According to DFT-r2SCAN, Au₂La₆CO (space group P2₁/c) has an elastic stiffness constant C11 of 104 GPa, an elastic stiffness constant C12 of 53.3 GPa, an elastic stiffness constant C13 of 53.8 GPa, an elastic stiffness constant C22 of 104 GPa, an elastic stiffness constant C23 of 53.0 GPa and an elastic stiffness constant C33 of 96.2 GPa. At the DFT-r2SCAN level, BaSn(OH)6 (space group P21/c) shows an elastic stiffness constant C44 of 28.3 GPa, an elastic stiffness constant C55 of 21.3 GPa, an elastic stiffness constant C66 of 25.1 GPa, an elastic stiffness constant C15 of -0.8 GPa, an elastic stiffness constant C25 of 0.9 GPa and an elastic stiffness constant C35 of 8.1 GPa. According to DFT-r2SCAN, MnMoNb₄ (space group P4/mmm) has an elastic stiffness constant C11 of 360 GPa, an elastic stiffness constant C12 of 136 GPa, an elastic stiffness constant C13 of 136 GPa, an elastic stiffness constant C33 of 314 GPa, an elastic stiffness constant C44 of 57.9 GPa and an elastic stiffness constant C66 of 58.9 GPa. At the DFT-r2SCAN level, Fe₃Mg₂Sb (space group R3̄m) shows an elastic stiffness constant C11 of 167 GPa, an elastic stiffness constant C12 of 62.9 GPa, an elastic stiffness constant C13 of 47.0 GPa, an elastic stiffness constant C33 of 183 GPa, an elastic stiffness constant C44 of 52.8 GPa and an elastic stiffness constant C14 of 12.1 GPa.